Simulation summary

MoMn3O8 (P2/m)
functional: SevenNet-l3i5 (machine-learned potential)
bulk modulus: 149 GPa